Calculated properties

r2SCAN run on La3Si on amorphous ZrO2 (remark: a learned potential made the glass) finished: Φm,vac (separated metal slab) = 2.717 eV
r2SCAN run on a-HfO2 with a largely disordered OsZr metal gate, interfacial oxygen 2 nm⁻² (remark: a learned potential made the glass) finished: Φm,vac (separated metal slab) = 3.779 eV, work of separation W_sep without relaxation = 4.409 J/m^2